Calculated properties

Compound, Symmetry, Functional, Remark, Result
Al5Rh3Ca2, Ibam, r2SCAN, −3.21 eV on another face, r²SCAN adsorption energy of S -2.564 eV
NdTe5, Pnma, r2SCAN+D4, -, mass per unit volume 6.12 g/cm^3; decomposition energy ΔE_d (compound minus competing phases) 61 meV per atom; density of states at the Fermi energy 0.17 per eV per atom
Cu7Nb6, R-3m, r2SCAN, -, mass per unit volume 8.87 g/cm^3; decomposition energy ΔE_d (compound minus competing phases) 36 meV per atom; cohesion energy 5.05 eV/atom; density of states at the Fermi energy 0.73 per eV per atom
Zn8OsTa7O28, P1, r2SCAN, -, atomic volume 12 Å^3/atom